Simulation summary

interstitial H in amorphous In-Ga-Zn oxide (In:Ga:Zn = 2:1:1), mean over samples; DD-PBE0 + transition-state theory with r²SCAN prefactors (remark: a learned potential made the glass; the activation energy is too high, to judge by measurements); defect diffusivity at 100 °C in charge state +1, as log10(D in cm²/s) -18.3; defect diffusivity at 200 °C in charge state +1, as log10(D in cm²/s) -14.7